Within r²SCAN, the (10-10) surface of TiO (P-62m) (15.6 Å film) is found to have a theoretical band gap Eg of 0.00 eV.
Rb2SnF6 (P-3m1, No. 164) was studied in GGA-PBEsol, where its theoretical band gap Eg equals 4.94 eV.
A (11-20)-oriented surface of MgZnPI (P3m1, No. 156) (8.5 Å thick film) was studied in GGA-PBE, where its theoretical band gap Eg equals 1.64 eV.
A (100)-oriented surface of BaAl2Te4 (I422, No. 97) (16.9 Å thick film) was studied in HSE, where its theoretical band gap Eg equals 2.41 eV.
Within WC, a (100)-oriented surface of Fe3NiP2 (Pmn21, No. 31) (7.0 Å thick film) is found to have a theoretical band gap Eg of 0.00 eV.
The (100) surface of CoPdGe (P4/nmm) (8.9 Å film) was studied in optB88-vdW, where its theoretical band gap Eg equals 0.00 eV.
A freestanding sheet of HfPtS2Se2 (Pm, No. 6) (thickness of 2 layers) was studied in HSE06@PBE, where its theoretical band gap Eg equals 0.87 eV.
zincblende GeC was studied in HSE06@PBE, where its theoretical band gap Eg equals 2.41 eV.